Computed values

compound, space group, system, functional, strain energy [meV/atom], uniaxial stress σ (positive in tension) [GPa]
hexagonal Ta4SrO11, P6322, "+2% strain along [1-100], no Poisson relaxation", PBEsol, 2.485, 3.542